Simulation summary

| formula | space group | system | method | remark | net spin on the atom (in its Voronoi cell) [electrons] |
|---|---|---|---|---|---|
| hexagonal La2O3 | P-3m1 | Al on La's site next to a vacancy of O, charge +1, spin 1/2, on the O site with 6 La at a mean 2.73 Å, about Cs symmetry, nucleus: La with 6 O at 2.34 to 2.70 Å, with the most spin | PBEsol on HSE06 geometries | - | 0.173 |
| alpha-quartz SiO2 | P3221 | S on O's site next to interstitial O, charge +1, spin 1/2, about C1 symmetry, nucleus: Si with 3 O at 1.57 to 1.59 Å and 1 S at 2.17 Å, 2.17 Å from the atom with the most spin | DD-PBE0 on HSE06 geometries | - | 0.003 |
| theta-Al2O3 | C2/m | Hf on Al's site next to Mg on Al's site, charge -1, spin 1/2, on the Al site with 6 O at a mean 1.93 Å and the Al site with 6 O at a mean 1.93 Å, about C1 symmetry, nucleus: Al with 6 O at 1.82 to 1.94 Å, 3.04 Å from the atom with the most spin | PBEsol on HSE06 geometries | - | 0.013 |
| monoclinic O$_{2}$Zr | P2$_{1}$/c | yttrium substitutional on zirconium complexed with a hydrogen interstitial, charge -1, spin 1/2, about C1 symmetry, nucleus: Zr with 7 O at 2.03 to 2.29 Å, 3.32 Å from the atom with the most spin | PBEsol on HSE06 geometries | this charge is never the stable one | 0.052 |
| wurtzite GaN | - | fluorine substitutional on nitrogen complexed with an iron substitutional on gallium, charge +1, spin 2, about Cs symmetry, nucleus: Fe with 3 N at 1.94 to 1.95 Å, part of the defect and with the most spin | r2SCAN on HSE06 geometries | - | 3.556 |
| zinc-blende AsGa | - | tungsten substitutional on gallium, charge 0, spin 1/2, about D2d symmetry, nucleus: Ga with 4 As at 2.45 to 2.46 Å, 8.02 Å from the atom with the most spin, mean of 4 alike | r2SCAN on HSE06 geometries | the ground state is unsure | 0.002 |
| diamond (C) | - | rhodium substitutional, charge 0, spin 1/2, about C3v symmetry, nucleus: C with 4 C at 1.52 to 1.54 Å, 3.65 Å from the atom with the most spin, mean of 3 alike | r2SCAN on HSE06 geometries | - | 0.008 |
| diamond cubic Si | - | copper interstitial, charge 0, spin 1/2, about Td symmetry, nucleus: Cu with 10 Si at 2.42 to 2.76 Å, part of the defect and with the most spin | r2SCAN on HSE06 geometries | probably depends on the cell's size | 0.106 |